formula & space group & system & functional & remark & result & expt. \\
\hline
Al₃O₃N & R3̄m & Naᵢ & r²SCAN & may include the filling of a band, with the framework broken & binding energy (BE) of one additional Na atom -6.95 eV & - \\
potassium lead oxide K₂PbO₂ & P1̄ & - & the study of doping limits (r²SCAN, against HSE06's band edges) & - & E_CBM − E_pin for n-type doping -0.18 eV; p-type Fermi-level pinning energy above the valence-band maximum 0.19 eV & - \\
potassium bismuth selenide K₂Bi₈Se₁₃ & C2/m & - & r²SCAN & - & theoretical band gap 1.1 eV & K2Bi8Se13 (β, P21/m): band gap 0.59 eV (298 K) \\
Rb2TiTeO6 & R3 & - & HSE & - & theoretical smallest valence-to-conduction band separation at the same k-point 3.95 eV & - \\
rhodium ruthenium sulfide RhRuS₄ & P2₁/c & - & r²SCAN & - & site magnetic moment (max.) 0.41 μB; magnetization 0.00 T; modulus of the electron spin polarization P(E_F) 0.00 %; energy change from FM to the most stable non-FM ordering -4 meV per magnetic atom & - \\
Sn3O4 & P21/c & - & r²SCAN+rVV10 & - & density 6.18 g/cm^3; E_hull (compound itself excluded from the hull) 25 meV per atom; atomisation energy per atom 4.76 eV per atom & - \\
hcp Hf & - & (202̄1)-oriented surface & r²SCAN & - & surface formation energy 2.0 J m-2 & - \\
Sc₃PN & Pnma & (011)-oriented surface & r²SCAN & - & surface formation energy 1.6 J m-2 & - \\
Y2Cu3 & Cmcm & (010) surface & r²SCAN & - & ΔE_ads(H₂O) at the r²SCAN level -0.90 eV; ΔE_ads(NH₃) at the r²SCAN level -0.95 eV; ΔE_ad(H₂O) − ΔE_ad(NH₃) from DFT with r²SCAN 0.043 eV & - \\
Te₂SeO₇ & Pmn2₁ & - & r²SCAN+D4 & - & density 4.86 g/cm^3; E_hull (compound itself excluded from the hull) 32 meV per atom & density 4.82 g/cm³ (directly measured density, not X-ray) \\
double perovskite La₂ZnPtO₆ & - & - & HSE & - & E_form -2.3 eV per atom & - \\
HgZn₁₅Ga₈O₁₆N₈ & P1 & - & B3LYP & - & atomic volume 12 Å3/atom & - \\
cesium magnesium iodide CsMgI₃ & P6₃/mmc & - & r²SCAN+rVV10 & - & density 4.46 g/cm^3; E_hull (compound itself excluded from the hull) -17 meV per atom; atomisation energy per atom 2.87 eV per atom & - \\
intermetallic Ti₅WRe₄ & R3̄m & - & r²SCAN & - & magnetization M 0.0 μB/atom & - \\
Pt6Si5 & P21/m & (001) surface, slab: large & RPBE & - & hydrogen adsorption energy calculated with the RPBE functional -0.428 eV & - \\
BaNi₃V₂O₈(OH)₂ & R3̄m & - & r²SCAN+U & - & magnetization M 0.0 μB/atom & - \\